Simulation summary

Task: estimate the DFT (r2SCAN) result for F at the asymmetric 52.2° grain boundary (3 -4 0)/(2 -11 10) (Σ75) in fcc Ir (lowest-energy decoration found, 3.61 solute atoms per nm²) (remark: the solute changed the boundary's structure).
Answer: shortest F-Ir distance 2.01 Å, mean Bader charge of the F solute atoms -0.64 e and mean Voronoi volume of the F solute atoms 14.9 Å³